DFT results

formula & space group & case & observed & method & remark & result \\
\hline
ordered Ta$_{0.4}$Nb$_{0.6}$N & P-6m2 & neutral Nb vacancy (V$_{\mathrm{Nb}}$) (site 1 of 2), 40-atom host supercell & - & r2SCAN meta-GGA & - & average DOS within approximately ±0.4 eV of the Fermi level 0.199 states/eV per atom \\
CNNbTi & R3m & neutral H interstitial (H$_{\mathrm{i}}$), 28-atom host supercell & - & DFT (PBEsol) & - & average DOS within approximately ±0.4 eV of the Fermi level 0.343 states/eV per atom \\
Si$_{4}$TiW & F222 & - & - & AM05 & - & average DOS within approximately ±0.4 eV of the Fermi level 0.347 states/eV per atom \\
B$_{2}$Mn & P6/mmm & - & ordered moment = 2.6 μB (for Mn, 77 K) & DFT (PBE) & - & average DOS within approximately ±0.4 eV of the Fermi level 0.259 states/eV per atom; highest spin moment of any atom 2.182 μB \\
NTa & P6$_{3}$/mmc & C incorporated on the N sublattice (C$_{\mathrm{N}}$), 1 of 18 replaced & - & DFT (PBEsol) & - & average DOS within approximately ±0.4 eV of the Fermi level 0.204 states/eV per atom \\
AsGa$_{4}$In$_{2}$Sb$_{5}$ & Pm & neutral Sb vacancy (V$_{\mathrm{Sb}}$) (site 2 of 5), 24-atom host supercell & - & PBE+D3(BJ) & - & average DOS within approximately ±0.4 eV of the Fermi level 0.171 states/eV per atom \\
MoNbS$_{2}$Se$_{2}$ & P3m1 & - & - & rev-vdW-DF2 & doubtful: the average over energy may be far from the value at the Fermi level itself, and can even change the other way & average DOS within approximately ±0.4 eV of the Fermi level 0.384 states/eV per atom \\
Co3NiB2 & Cmmm & - & - & DFT (PBEsol) & - & average DOS within approximately ±0.4 eV of the Fermi level 0.980 states/eV per atom; spin polarisation in the vicinity of the Fermi level -42.34 %; highest spin moment of any atom 0.982 μB \\